DFT results

monoclinic LuBiO₄ [C2/c] by r2SCAN meta-GGA -> energy of formation -2.18 eV/atom
tetragonal ZrCr₂Al₄ [I4/mmm], neutral Zr vacancy, 28-atom supercell by DFT-LDA (remark: doubtful: the cells may differ in a second way, such as a distortion that only some of them made, so their differences needn't come from the stated change) -> density of states within about 0.4 eV of the Fermi level 0.726 states/eV per atom